{"formula": "C13H9FO3", "sg": "P-1, #2", "xc": "r2SCAN+rVV10 shifted to the HSE06 gap", "refractive index at 589 nm at 49° to the c axis": 1.63, "589 nm refractive index along an indicatrix axis inclined at 28° to b": 1.82, "index of refraction at 589 nm along a principal axis tilted 48° from a": 2.06}
{"formula": "Ca2CdBiP", "sg": "Cmc21", "xc": "r2SCAN shifted to the HSE06 gap + spin-orbit coupling", "refractive index along the a axis at 589 nm": 3.80, "n (E ∥ b, λ = 589 nm)": 4.21, "n (E ∥ c, λ = 589 nm)": 4.23}
{"formula": "LaMg2Ni8Y", "sg": "R3m, #160", "xc": "DFT (r2SCAN)", "average atomic basin volume of lanthanum from Bader analysis [Å3]": 19.7, "average atomic basin volume of yttrium from Bader analysis [Å3]": 14.3, "average atomic basin volume of magnesium from Bader analysis [Å3]": 6.1, "average atomic basin volume of nickel from Bader analysis [Å3]": 15.8}
{"formula": "In5S12Tb3", "sg": "P21/m, #11", "xc": "DFT (r2SCAN)", "stiffness coefficient c11 [GPa]": 123, "stiffness coefficient c12 [GPa]": 48.4, "stiffness coefficient c13 [GPa]": 50.2, "stiffness coefficient c22 [GPa]": 124, "stiffness coefficient c23 [GPa]": 30.6, "stiffness coefficient c33 [GPa]": 97.5}
{"formula": "AuO4Te", "sg": "Cmmm, #65", "xc": "r2SCAN+rVV10", "average partial charge on gold by Bader partitioning [e]": 1.14, "average partial charge on tellurium by Bader partitioning [e]": 3.10, "average partial charge on oxygen by Bader partitioning [e]": -1.06}
{"formula": "BiCmI6", "sg": "C2, #5", "xc": "r2SCAN+rVV10", "hole effective mass mh* at 9° from the (001) normal [m_e]": 0.97, "hole effective mass mh* at 9° from [100] [m_e]": 2.1, "effective mass of holes in the b direction [m_e]": 3.7}
{"formula": "AtF2Tl3", "sg": "P21/m, #11", "xc": "r2SCAN+rVV10", "hole effective mass mh* at 11° from the (001) normal [m_e]": 0.31, "hole effective mass mh* at 11° from [100] [m_e]": 0.97, "effective mass of holes in the b direction [m_e]": 1.2}
{"formula": "BaO7Si2Zn2", "sg": "Cmcm, #63", "xc": "DFT (r2SCAN)", "energy separation between the two highest valence bands [eV]": 0.13}
{"formula": "CoGa4IrSc2", "sg": "Amm2, #38", "xc": "DFT (r2SCAN)", "net magnetization [Bohr magnetons per atom]": 0.00}
{"formula": "Pt9ZnZr2", "sg": "P4/mmm, #123", "xc": "DFT (r2SCAN)", "shear modulus G [GPa]": 95.3, "Young's modulus (Y) [GPa]": 252, "Poisson ratio": 0.32, "mass per unit volume [g/cm3]": 17.6, "bulk modulus B [GPa]": 237, "universal anisotropy index A^U": 0.28}
{"formula": "Te4Y3", "sg": "C2/m, #12", "xc": "r2SCAN+rVV10", "unscreened Drude plasma energy [eV]": 3.15, "minimum unscreened plasma energy over polarizations [eV]": 2.77, "energy of the lowest plasmon mode [eV]": 1.21, "energy width of the transparent range above the plasmon [eV]": 0.84, "total solar absorptance of an opaque surface [%]": 69, "light transmittance τv of a 10 nm layer [%]": 63}
{"formula": "Al2C2La", "sg": "P-3m1, #164", "xc": "DFT (r2SCAN)", "volume [Å^3/atom]": 14.0}